DFT results

## pyromorphite (Pb5(PO4)3Cl)
B3LYP results
remark: of the electrons alone, at long wavelengths
refractive index n: 1.94
optical anisotropy Δn: 0.00504
experiment: refractive index = 2.06 (pyromorphite, at 589 nm, mean index), size of the birefringence = 0.011 (pyromorphite, at 589 nm)